Simulation summary

crystal & symmetry & case & method & remark & result \\
\hline
ScV$_{2}$Al$_{20}$ & Fd$\bar{3}$m & dilute solid solution of copper & r2SCAN & it replaces Al; with a chemical potential of 0.0 eV for the replaced atom & heat of solution with respect to the pure elemental solute -0.45 eV \\
In$_{4}$Sn$_{3}$O$_{12}$ & P1 & Sn$_{\mathrm{In}}$ center, site 1a at 0.53 0.29 0.18 & HSE06 & further charges may be stable & (1+/0) charge transition level above the VBM 2.75 eV; (1+/0) charge transition level below the CBM 0.00 eV \\
MgBeSn$_{2}$As$_{4}$ & I$\bar{4}$ & Al$_{\mathrm{Sn}}$ center, site 2d at 0 0.5 0.75 & r2SCAN+rVV10 with HSE06 band edges & - & (0/1-) charge transition level above the VBM 0.04 eV; (0/1-) charge transition level below the CBM 1.23 eV \\
Ag2CdGeS4 & I-42m & (103) surface, ending in S over Ge, from the bulk band edges & HSE06 & - & conduction band minimum below the vacuum level 4.7 eV \\